Calculated properties

r²SCAN run on amorphous InGaZnO4 cooled from the melt at 270 K/ps, O atom (bonded to 2 Ga and 1 Zn at 1.83 to 1.97 Å), sample 7, generated by quenching, no defect introduced (remark: such values missed their lab check; a learned potential made the glass) finished: C_Q (e²qQ/h) of ¹⁷O = 4.55 MHz, electric field gradient asymmetry parameter = 0.72